Simulation summary

| Compound | Symmetry | Case | Functional | Remark | Result |
|---|---|---|---|---|---|
| B4Ge2Mo5Ti5 | Cm | - | DFT (PBE) | - | calculated electronic band gap 0.00 eV |
| HgPd2Te | Fm-3m | - | r2SCAN+rVV10 | - | compression modulus 118 GPa |
| cobalt tetrafluoride | Cmce | - | r2SCAN+U | - | calculated smallest direct gap 1.12 eV |
| La2PdPtBi2 | I-42d | - | r2SCANh | - | total magnetic moment per atom 0.00 μB per atom |
| CuFeGe2O6 | C2/c | - | r2SCAN meta-GGA | - | total magnetic moment per atom 0.00 μB per atom |
| Ga3InN2O3 | P63mc | - | r2SCAN meta-GGA | - | total magnetic moment per atom 0.00 μB per atom |
| Ca2CrO6Sb | P-31c | double counting: following, kelvin: 600 | PBEsol+DMFT at 600 K | - | magnetic-ion contribution to the states at the poorer edge of the DMFT gap (0 if there is no gap or a wide band sets it) 83 %; average long-lived magnetic moment of the Cr atoms from DMFT 3.0 μB |
| Ca2LaO6Ru | P21 | - | a study of an altermagnet's splitting in HSE06 (with r2SCAN's k-mesh correction) | from a coarse k-mesh | mean altermagnetic spin-splitting energy calculated with the HSE06 hybrid functional 0.022 eV |
| ordered NbI3.5Cl0.5 | Cc | - | r2SCAN+D4 | - | signed distance to the hull of all other phases (positive above) 7 meV/atom |
| OsTa3S6 | P6322 | - | r2SCAN meta-GGA | - | compression modulus 131 GPa |
| MnO7P2 | P63/m | - | r2SCAN+U | the magnetic order is undecided | total magnetic moment per atom 0.30 μB per atom |
| Nb3Pd | Cmmm | - | r2SCAN meta-GGA | - | calculated density 9.35 g/cm3; atomisation energy per atom 6.02 eV atom⁻¹; DOS at EF 0.799 per eV per atom |